According to r2SCAN meta-GGA, rhenium (space group P63/mmc) (in shear on (0001) along [1-100], other stresses relaxed) (remark: in r2SCAN the structure is unstable, or nearly so, even before it's strained) has a volume strain ε_V under 1.4% applied shear strain of 0.0 %, a volume strain ε_V under 3.5% applied shear strain of 0.1 %, a volume strain ε_V under 5.2% applied shear strain of 0.2 %, a volume strain ε_V under 6.1% applied shear strain of 0.3 %, a volume strain ε_V under 7% applied shear strain of 0.4 % and a volume strain ε_V under 7.9% applied shear strain of 0.5 %. At the HSE06 hybrid DFT level, t-phase ZrO2 (space group P42/nmc) with 6.25 cation% Y and 3.12 cation% Mo (stress-free, one quasi-random Zr29Y2MoO64 cell) (remark: not checked against measurements) shows a one third of the trace of the optical dielectric tensor of 4.71. At the r2SCAN+rVV10 level, the reaction O-H* + Hf(NEtMe)4 → O-Hf(NEtMe)3* + HNEtMe (first ligand exchange) on hydroxylated monoclinic HfO2(-111), with 2.3 terminal OH, 2.3 bridging OH and 2.3 H2O per nm² (1.31 nm² cell) (remark: includes a rearrangement of the surface; other bonds change too) shows a ΔZPE of adsorption prior to reaction of -0.01 eV. According to HSE06 on r2SCAN+rVV10 geometries, (Be, Ti)-codoped w-GaN with Be on 12.5% and Ti on 12.5% of cation sites (stress-free, one quasi-random Ga36Be6Ti6N48 cell) (remark: this method missed its lab check) has a calculated band gap (counting any defect levels) of 2.71 eV. At the r2SCAN meta-GGA level, rhodium silicide (space group P213) (B20 structure, in shear on (001) along [110], other stresses relaxed) shows a volume strain ε_V under 1.4% applied shear strain of 0.0 %, a volume strain ε_V under 3.5% applied shear strain of 0.1 %, a volume strain ε_V under 7% applied shear strain of 0.2 %, a volume strain ε_V under 10.5% applied shear strain of 0.5 %, a volume strain ε_V under 14% applied shear strain of 0.9 % and a volume strain ε_V under 17.5% applied shear strain of 1.5 %. At the transition-state theory on r2SCAN+rVV10 level, the ligand transfer O* + PF5 → O-PF4* + F*, which hands F to a top Si atom (originally bonded to 4 O) on amorphous SiO2 with 1.4 free OH per nm² (1.45 nm² cell) (remark: not checked against measurements; one patch of a glass that a learned potential made; the site is in a strained three-membered ring; the surface is metastable, as it has a lower form) shows a log10 of the pseudo-first-order rate constant in s⁻¹ per free site, from the gas at 1 Torr and 150 °C of 2.1, a log10 of the pseudo-first-order rate constant in s⁻¹ per free site, from the gas at 1 Torr and 250 °C of 1.7, a log10 of the pseudo-first-order rate constant in s⁻¹ per free site, from the gas at 1 Torr and 350 °C of 1.5, a log10 of the rate constant (s⁻¹) from the adsorbed state at 150 °C of 7.4, a log10 of the rate constant (s⁻¹) from the adsorbed state at 250 °C of 8.3 and a log10 of the rate constant (s⁻¹) from the adsorbed state at 350 °C of 8.9. According to DFT (PBEsol), Sb randomly substituted for Si in cobalt disilicide (space group Fm-3m) (2.9 per 100 lattice sites, or 4% of the Si sites) has a density of 5.34 g/cm^3 and a volume change relative to the perfect crystal with the same number of lattice sites (uncertainty at least 0.5 percentage points) of 2.2 %. According to r2SCAN meta-GGA, an H atom (of a hydroxyl; nearest O at 0.973 and 2.18 Å; its O has Ga at 1.96 Å (which has 4 O), In at 2.17 Å (6 O)) at interstitial H (charge -1; as a hydroxyl; nearest metals Ga at 2.5 Å, In at 2.6 Å, Zn at 2.6 Å, Zn at 3.0 Å and In at 3.1 Å) in amorphous In-Ga-Zn oxide (In:Ga:Zn = 3:2:1) (remark: such values missed their lab check, which had only other elements; a learned potential made the glass; it may ionize in a larger cell; metals trap two of the electrons, and in HSE06 such forms are almost never as stable as charge +1; includes a lasting rearrangement of the glass) has a ²H C_Q of 0.279 MHz and a quadrupolar asymmetry parameter η_Q of 0.05. At the r2SCAN meta-GGA level, (110) cleavage of lead(II) selenide (space group Fm-3m) (remark: this method missed its lab check; leaves out plastic flow and lattice trapping) shows a lowest mode-I Griffith critical stress intensity K_G among all crack-front directions of 0.213 MPa m^0.5 and a Griffith fracture toughness K_Ic (max. over crack front orientations) of 0.235 MPa m^0.5. According to r2SCAN+rVV10 with HSE06 band edges, the Pt_{i} defect in ordered AlSb0.75As0.25 (space group P-43m) (an ordered alloy) (remark: a lower state may be missing) has a highest stable charge q of 1 e and a lowest stable charge state q of 0.00 e. According to DD-PBE0 on HSE06 geometries, the Co_{La} defect in hexagonal lanthanum(III) oxide (charge +2, spin 3, about Cs symmetry, nucleus: Co with 4 O at 1.79 to 1.84 Å, part of the defect and with the most spin) (remark: not checked against measurements; a lower, rearranged state exists) has an e²Qq/h (⁵⁹Co) of 67.3 MHz. According to r2SCAN meta-GGA, an O atom (bonded to 1 In and 2 Ga; 2.94 Å from the defect) at an O vacancy holding one H (charge +1; as H on metal; the missing O was bonded to 2 In and 1 Zn; nearest metals In at 2.0 Å, Zn at 2.1 Å, In at 2.1 Å, Zn at 2.9 Å and Ga at 3.6 Å) in amorphous indium gallium zinc oxide with an atomic ratio of In:Ga:Zn = 2:1:2 (remark: not checked against measurements; a learned potential made the glass; without the cell's charged background, about 0.2 eV higher per unit of positive charge; with the core hole its sign may differ) has an initial-state O 1s core-level binding energy shift relative to the O average in the defect-free film of 0.54 eV and an O 1s binding energy shift in the initial-state approximation, relative to the same atom without the defect of 0.25 eV. According to r2SCAN molecular dynamics, one impact of a neutral 50 eV Ar atom on bare W(110) surface (incident at 75° from the normal, on a line that passes 1.79 Å from W at the top and 1.24 Å from W at the top, slab at 0 K, depths below the host's highest atom, negative above it) (remark: one trajectory, not a mean) has a projectile depth at 0.8 fs of -4.28 angstrom, a projectile depth at 5 fs of -4.12 angstrom, a projectile depth at 9.2 fs of -3.95 angstrom, a projectile depth at 13.4 fs of -3.78 angstrom, a projectile depth at 17.6 fs of -3.61 angstrom and a projectile depth at 21.8 fs of -3.44 angstrom. At the r2SCAN meta-GGA level, a H_{i}-Ti_{Ga} pair in β-gallia (charge +1, at a 6-fold site of Ga, C1 symmetry, local vibrational mode: the highest of 2, mainly a stretch of O-H) shows a fraction of the mode's kinetic energy localized on the defect's H atom of 0.94 and a normalized kinetic energy distribution (KED) weight in the mode for a neighboring O atom 0.98 Å away from the defect's H of 0.06. At the r2SCAN+rVV10 level, the band of the rock of CH3 bonded to Si (the 3rd highest in wavenumber of 3 such; one mode per cell) at the reacting site after the step O-H* + SiMe3(NMe2) → O-SiMe3* + HNMe2 on Si0.5Ge0.5(100), with OH on each dimer's Si and H on its Ge, on alternate sides of the row (1.2 nm² cell) (remark: not checked against measurements; one random arrangement of the alloy; the product may have lower forms) shows a per-cell infrared absorption intensity for light polarized normal to the surface of 0.0 km/mol. At the r2SCAN meta-GGA level, an O atom (bonded to 3 In and 1 Ga; to 2 In and 1 Ga without the defect; 3.36 Å from the defect) at an O vacancy (charge +2; the missing O was bonded to 4 In; nearest metals In at 2.3 Å, In at 2.3 Å, In at 2.5 Å, In at 2.7 Å and Ga at 3.8 Å) in amorphous In-Ga mixed oxide with a molar In-to-Ga ratio of 2:1 (remark: such values missed their lab check; a learned potential made the glass) shows a ¹⁷O QCC (C_Q) of 2.90 MHz and a quadrupolar asymmetry parameter η_Q of 0.48. According to B3LYP-D4/C-PCM, the fourth transition state in the aqueous cleavage of the Si-N bond of Si(NH2)F2-NHSiH3 (a cluster model of silicon nitride) by H2PO4⁻ (3 further explicit waters, etchant at 1 mol/L, associative path; at this point: 2 H transfers) has a Si–N distance to the leaving group of 1.937 angstrom and an imaginary frequency magnitude of 681 cm^-1. At the rev-vdW-DF2 level, HCHO on Rh(111) at an initial Cp coverage of 1.9 nm⁻² (1.57 nm² cell) shows a net Bader charge of the adsorbate of -0.50 e, an adsorption-induced work function shift Δφ of -0.01 eV and a highest harmonic vibrational frequency of the adsorbate of 2951 cm^-1. According to HSE06 on r2SCAN+rVV10 geometries, a parallel bilayer of GaSe-type AlSe in AbbA BccB stacking (sites lettered from the bottom, anions in capitals) (remark: not checked against measurements) has an energy of the top of the valence band measured from the vacuum level on the upper side, at 0.21 of the distance from Γ to K of -6.095 eV, a VBM weight on layer 1 from the bottom of 50 %, a VBM weight on layer 2 from the bottom of 50 %, a CB edge position (M point) vs. top vacuum level of -3.768 eV, a CBM weight on layer 1 from the bottom of 45 % and a CBM weight on layer 2 from the bottom of 55 %. At the r2SCAN+rVV10 level, Ba/Nb co-doped orthorhombic Pbcn Hf0.5Zr0.5O2 with 6.25% Ba and 12.5% Nb on the cation sites (stress-free, one quasi-random Hf13Zr13Nb4Ba2O64 cell) (remark: not checked against measurements) shows an E − E_Pca2_1 of 14.0 meV per formula unit. According to r2SCAN on r2SCAN+rVV10 geometries, one He atom in non-crystalline SnO2 (remark: not checked against measurements; a learned potential made the glass) has a 5-cell median of the bottleneck energy on the easiest permeation path through the glass, relative to the permeant in vacuum of 1.75 eV and a median diffusion activation energy E_D (5 cells, maximum along the most favourable pathway through the glass, measured from the most stable site) of 1.37 eV. According to rev-vdW-DF2, the reaction (CH3)2NNH2* → CH3N(CH2)NH2* + H* on Ru(0001) precovered with 0.6 p-cymene per nm² (1.59 nm² cell, cymene: p-cymene) (remark: this method missed its lab check on clean surfaces' barriers; the clean surface's cell may differ in width) has a change in transition-state energy from the clean surface, with both energies relative to the gas of 0.35 eV. At the LAK ΔSCF on r2SCAN geometries level, a Zn atom (with a share of the trapped electrons; neighbours O at 1.93, 2.02 and 2.17 Å; nearest metal Zn at 2.43 Å; 1.61 Å from the defect) at an O vacancy with one H 2.6 Å away (charge -1; as H on metal; the missing O was bonded to 4 Zn; the metals nearest to the vacant site are Zn at 1.5 Å, Zn at 1.6 Å, Zn at 1.8 Å, Zn at 2.1 Å and Zn at 3.5 Å) in amorphous Ga-Zn mixed oxide with a molar Ga-to-Zn ratio of 1:2 (remark: not checked against measurements; a learned potential made the glass; metals trap two of the electrons, and in HSE06 such forms are almost never as stable as charge +1; without the cell's charged background, about 0.2 eV higher per unit of positive charge) shows a ΔE_B(Zn 2p) with respect to the pristine-film Zn average of -0.21 eV. At the HISS level, a Li_{Ga}-Al_{Ga} pair in wurtzite gallium(III) nitride (space group P63mc) (net spin 1 μB at charge -1 and 0 μB at charge -2) (remark: such values missed their lab check) shows a vertical optical emission energy, conduction band to defect, charge -1 before capture of 1.55 eV, a Franck-Condon photoionization energy for electron release from charge -2 of 3.30 eV, a vertical emission energy for radiative hole capture at charge state -2 of 0.75 eV and a vertical optical transition energy for hole ionization at q = -1 of 2.51 eV.